chalcopyrite ZnGeN2 | TASK | hole mass (harmonic mean over directions) 0.493 m_e
MgGePAs (I212121) | r2SCAN | hole mass (harmonic mean over directions) 0.259 m_e
half-Heusler HfPtGe (F-43m) | PBEsol | hole mass (harmonic mean over directions) 0.326 m_e | shear modulus (Hill average) 66.36 GPa | Young's modulus (Hill average) 175.7 GPa | elastic constant C11 229.1 GPa | elastic constant C12 135.2 GPa
Pb2Hg4Se3S3 (P1) | PBEsol (remark: doubtful: it relaxed to a cell whose proportions differ from the given one's by over 8%) | hole mass (harmonic mean over directions) 1.195 m_e | shear modulus (Hill average) 7.67 GPa | Young's modulus (Hill average) 20.93 GPa | Poisson's ratio (Hill average) 0.364 | longitudinal speed of sound in a polycrystal 2.193 km/s
RbCd2BO3Cl2 (R32) | r2SCAN | hole mass (harmonic mean over directions) 2.184 m_e | highest zone-centre vibration of the computed cell 1244 cm⁻¹
SnSi5 (P3m1) | r2SCAN (remark: doubtful: the gap is so narrow that the bands may be inverted) | hole mass (harmonic mean over directions) 0.195 m_e
LiCd2GaS4 (I-42m) | AM05 | hole mass (harmonic mean over directions) 0.488 m_e
CaLiP (P63/mmc) | r2SCAN | hole mass (harmonic mean over directions) 0.300 m_e
ordered CuGaSe1.5S0.5 (C2) | MS-B86bl | hole mass (harmonic mean over directions) 0.204 m_e | energy of mixing from CuGaSe2 and CuGaS2 in the I-42d structure 4.476 meV/atom
Cs2CaO2 (P-3m1) | r2SCAN (remark: doubtful) | hole mass (harmonic mean over directions) 4.416 m_e
ordered MgMnSe0.5Te1.5 (P-4m2) | HLE16 (remark: not the ground state) | hole mass (harmonic mean over directions) 0.561 m_e | largest spin moment on one atom 4.591 μB
NiC2N2Se2 (C2/m) | AM05+U+SOC | hole mass (harmonic mean over directions) 0.715 m_e | largest spin moment on one atom 1.565 μB | largest orbital moment on one atom, in size 0.180 μB
Pb3CdSSe3 (Cm) | GLLB-SC | hole mass (harmonic mean over directions) 0.297 m_e
Zn3SSeTe (Cm) | r2SCAN (remark: doubtful) | hole mass (harmonic mean over directions) 0.297 m_e
Cs2SiCl6 (Fm-3m) | r2SCAN (remark: doubtful) | hole mass (harmonic mean over directions) 2.340 m_e
CsLu2F7 (Cmmm) | TASK (remark: doubtful) | hole mass (harmonic mean over directions) 4.210 m_e